trisilylamine adsorbed on bare MgO(100), coverage 0.71 per nm², intact | r2SCAN+rVV10 (remark: at best metastable, as a reacted form is lower in r2SCAN+rVV10) | shortest N_ads–Mg_surf bond distance 2.43 Å | shortest Si_ads–O_surf bond distance 1.70 Å | largest-magnitude change in Si-N bond length on adsorption (signed) 0.092 Å | largest-magnitude change in Si-H bond length on adsorption (signed) 0.077 Å